With LDA, we obtain for TaVGe (space group P4/nmm, no. 129) a mean atomic volume of 14.7 Å³/atom. Calculations on Sr2CuO3 (space group Immm) with PBEsol (remark: without LO-TO splitting) yield a top zone-centre optical mode of 524 cm⁻¹. Calculations on GaAl2As3 (space group C222_1, no. 20) with r2SCAN yield a mean atomic volume of 22.8 Å³/atom. Calculations on Mg2LaZn4 (space group I4/mmm, no. 139) with r2SCAN yield a calculated energy band gap of 0.00 eV. With HISS, we obtain for ReRhCoSi (space group F-43m, no. 216) (remark: without LO-TO splitting) a top zone-centre optical mode of 250 cm⁻¹. Calculations on Ga4S4TeSe (space group Imm2) with LDA yield a mean atomic volume of 24.1 Å³/atom. Calculations on Sc2LaAl9 (space group R-3m, no. 166) with HSE06 (remark: doubtful: it includes the strain energy of another functional's geometry) yield a ΔEf of -0.41 eV atom⁻¹. Calculations on Pb4SSe3 (space group R-3m, no. 166) with r2SCAN50+SOC yield a calculated minimum direct energy gap of 1.779 eV. Calculations on PdAu7 (space group Fm-3m) with HISS yield a calculated energy band gap of 0.00 eV. With r2SCAN, we obtain for TiMoSiGe (space group Pmm2) a mean atomic volume of 15.4 Å³/atom. With LDA, we obtain for V5Co (space group P2/m) a D(E) averaged from about 0.4 eV below to about 0.4 eV above EF of 1.164 states/eV per atom. With HISS+SOC, we obtain for ZnInGaSnN4 (space group Pm, no. 6) a calculated energy band gap of 1.51 eV.